{"formula": "LiMnF6", "sg": "R-3", "xc": "r²SCAN+rVV10", "net magnetization [μ_B/atom]": 0.25}
{"formula": "MoCr2C", "sg": "Cmcm", "case": "(023) surface, no spin", "xc": "r2SCAN meta-GGA", "electron work function [eV]": 4.62}
{"formula": "Ba3GaN", "sg": "Pnma", "xc": "r2SCAN meta-GGA", "largest atom-resolved magnetic moment [Bohr magnetons]": 0.58, "magnetisation μ0M [T]": 0.00, "absolute spin polarisation at the Fermi level [%]": 0.00, "FM stabilisation energy against the most favourable competing order [meV per magnetic atom]": -25.4}
{"formula": "ZrTa2Se6", "sg": "C2/m", "case": "(20-1) slab", "xc": "r²SCAN+D4", "electron work function [eV]": 4.96}
{"formula": "HfSi2O6", "sg": "C2/c", "xc": "r2SCAN meta-GGA", "static dielectric constant for point-charge screening": 7.0}
{"formula": "orthorhombic ZrMo2O8", "xc": "r2SCAN meta-GGA", "r2SCAN electronic dielectric constant": 3.46}
{"formula": "Ca2InN", "sg": "Cmcm", "case": "temperature: 1000", "xc": "PET-MAD corrected by r²SCAN, by classical dynamics", "average coefficient of linear thermal expansion between 300 K and 1000 K from MD simulations using a DFT-corrected machine-learning potential [×10⁻⁶ K⁻¹]": 18.3}
{"formula": "Y3ScO", "sg": "Pm-3m", "xc": "r2SCAN meta-GGA", "enthalpy of formation [eV per atom]": -1.19}
{"formula": "Y4HgSe2", "sg": "Cmcm", "xc": "r²SCAN+rVV10", "enthalpy of formation [eV per atom]": -1.38}
{"formula": "Sc3Zr5N8", "sg": "R-3m", "case": "O_i defect", "xc": "r2SCAN meta-GGA", "binding energy of a single interstitial O atom [eV]": 0.71, "volume occupied by a single inserted O atom [Å³]": 12.0, "change in total magnetization of the cell upon insertion of one O atom [Bohr magnetons]": 0.00}
{"formula": "corundum-type Ti2O3", "xc": "r²SCAN+rVV10", "K0 [GPa]": 237, "expt.": "bulk modulus 206.1 GPa (α-Al2O3 type, 300 K, isothermal, Hill average of single-crystal constants, ultrasonic pulse)"}
{"formula": "Tl4Nb4O13", "sg": "F-43m", "case": "(311) slab", "xc": "r2SCAN meta-GGA", "γ_surf [J m⁻²]": 0.68}